DFT results

[LDA] ordered Sn0.125Ge0.125Si0.75 (space group P-42m), neutral Ge vacancy (V_Ge), calculated in a cell of 32 atoms: calculated energy of the lowest unoccupied state relative to the highest occupied state = 0.000 eV
[r²SCAN] InI (space group Cmcm): calculated energy band gap = 1.5 eV
[GGA-PBE] NaH2OCl (space group Cmcm): highest phonon frequency at q = 0 for the cell used in the calculation = 3417 cm⁻¹
[vdW-DF-cx] LiBiO3 (space group R-3): calculated energy band gap = 0.8 eV [experimental value: LiBiO3 (Pccn): optical gap = 1.7 eV (diffuse reflectance)]
[GGA-PBE] delafossite copper scandium oxide (space group R-3m), (10-10) surface, 5.5-Å-thick slab: electron affinity = 4.4 eV
[GGA-PBEsol] NiCoHfSi2 (space group I-4m2), (100) surface, 7.4-Å-thick slab: density of states within about 0.2 eV of the Fermi energy = 0.739 states/eV per atom
[GGA-PBEsol] TiWNi2 (space group P4/mmm): magnetization M = 0.0 Bohr magnetons per atom
[r2SCANh] Al2BAs3 (space group P3m1): calculated largest energy gap near the Fermi level = 1.024 eV, calculated energy of the lowest unoccupied state relative to the highest occupied state = 1.024 eV